Computed values

tetragonal PtRu$_{2}$Ti$_{3}$ [P4/mmm, tetragonal], (110) surface plane, 8.8 Å slab / PET-OMat-S (machine-learned potential) / surface energy: 1.84 J/m²
U4ReOsAl6 [P-3m1], (10-10) surface, 13.6 Å film / rVV10 (remark: doubtful: it includes the strain energy of another functional's geometry) / surface energy: 1.90 J/m²
tetragonal Ni$_{2}$PdPtFe$_{2}$ [P4/mmm, tetragonal], (110) surface plane, 3.7 Å slab / HISS (remark: doubtful: it includes the strain energy of another functional's geometry) / surface energy: 1.63 J/m²
tetragonal AlSr$_{2}$O$_{4}$ [I4/mmm, tetragonal], (001) surface plane, 6.2 Å slab / HISS (remark: doubtful: it includes the strain energy of another functional's geometry) / surface energy: 0.61 J/m²
monoclinic Pt$_{4}$Co$_{2}$Fe$_{3}$ [C2/m, monoclinic], (100) surface plane, 7.9 Å slab / DFT-PBEsol / surface energy: 2.43 J/m²
orthorhombic Ni$_{5}$Si [Cmmm, orthorhombic], (010) surface plane, 20.4 Å slab / DFT-PBEsol / surface energy: 2.64 J/m²
tetragonal CaRbCsCl$_{4}$ [I4mm, tetragonal], (100) surface plane, 5.3 Å slab / DFT-PBEsol / surface energy: 0.15 J/m²
CaZr4Zn5 [P4/mmm], (101) surface, 9.9 Å film / PET-OMat-S (machine-learned potential) / surface energy: 1.35 J/m²
tetragonal ordered Ta$_{0.5}$Nb$_{0.5}$Mo [P4/mmm, tetragonal], (110) surface plane, 4.5 Å slab / DFT-r2SCAN / surface energy: 2.86 J/m²
hexagonal GeC (germanium carbide) [P-6m2, hexagonal], (11-20) surface plane, 8.0 Å slab / DFT (LDA) (remark: doubtful: it includes the strain energy of another functional's geometry) / surface energy: 2.02 J/m²
orthorhombic La$_{2}$Mg [Cmcm, orthorhombic], (100) surface plane, 5.7 Å slab / PET-OMat-S (machine-learned potential) / surface energy: 0.70 J/m²
rhombohedral AuMgBa$_{2}$ [R3m, rhombohedral], (11-20) surface plane, 9.5 Å slab / DFT-r2SCAN / surface energy: 0.43 J/m²
rhombohedral BiSc$_{2}$Se [R-3m, rhombohedral], (10-10) surface plane, 3.4 Å slab / DFT-r2SCAN / surface energy: 0.96 J/m²
KMnO4 [Pnma], (001) surface, 3.7 Å film / DFT-HSE06 / surface energy: 0.11 J/m²
ZnAlSbTe [R3m], (11-20) surface, 8.7 Å film / TM (remark: doubtful: it includes the strain energy of another functional's geometry) / surface energy: 0.50 J/m²
Nb8In [I4/mmm], (100) surface, 19.7 Å film / DFT-r2SCAN / surface energy: 2.59 J/m²
monoclinic ordered Ga$_{0.8}$Al$_{0.2}$As$_{0.2}$Sb$_{0.8}$ [Cm, monoclinic], (010) surface plane, 6.4 Å slab / DFT-PBEsol / surface energy: 0.60 J/m²
orthorhombic CdPb$_{3}$S$_{4}$ [Imm2, orthorhombic], (100) surface plane, 6.1 Å slab / DFT-PBEsol / surface energy: 0.64 J/m²
rhombohedral Ni$_{3}$Pt$_{3}$Co [R3m, rhombohedral], (11-20) surface plane, 6.6 Å slab / DFT-PBEsol / surface energy: 2.36 J/m²
tetragonal Ag$_{2}$Au$_{4}$Ca [I4/mmm, tetragonal], (101) surface plane, 8.5 Å slab / DFT-HSE06 (remark: doubtful: it includes the strain energy of another functional's geometry) / surface energy: 0.82 J/m²
Ru4FeIr4 [I4/mmm], (110) surface, 11.3 Å film / PET-OMat-S (machine-learned potential) / surface energy: 3.11 J/m²
cubic Cu$_{2}$YLa [Fm-3m, cubic], (110) surface plane, 5.0 Å slab / DFT-PBEsol / surface energy: 0.97 J/m²
Li2PbO3 [C2/c], (010) surface, 9.3 Å film / DFT-r2SCAN / surface energy: 1.47 J/m²
hexagonal CoRu$_{3}$ [P6$_{3}$/mmc, hexagonal], (0001) surface plane, 4.2 Å slab / SevenNet-l3i5 (machine-learned potential) / surface energy: 2.56 J/m²